{"compound": "ScHfRuRh", "space_group": "F-43m", "method": "r2SCAN meta-GGA", "interband contribution to ε2 at 0.5 eV": 56, "interband contribution to ε2 at 0.75 eV": 59, "interband contribution to ε2 at 1 eV": 47, "interband contribution to ε2 at 1.25 eV": 38, "interband contribution to ε2 at 1.5 eV": 26, "interband contribution to ε2 at 2 eV": 13}
{"compound": "Mg3Ag2Ga2", "space_group": "Immm", "method": "r2SCAN meta-GGA", "interband contribution to ε2 at 0.5 eV": 75, "interband contribution to ε2 at 0.75 eV": 43, "interband contribution to ε2 at 1 eV": 45, "interband contribution to ε2 at 1.25 eV": 44, "interband contribution to ε2 at 1.5 eV": 33, "interband contribution to ε2 at 2 eV": 29}
{"compound": "Ti2CoGe2", "space_group": "C2/m", "method": "r2SCAN meta-GGA", "interband contribution to ε2 at 3 eV": 15, "interband contribution to ε2 at 5 eV": 11}
{"compound": "Sc3Ni2IrAl3", "space_group": "P-62m", "method": "r2SCAN meta-GGA", "interband contribution to ε2 at 3 eV": 13, "interband contribution to ε2 at 5 eV": 8.3}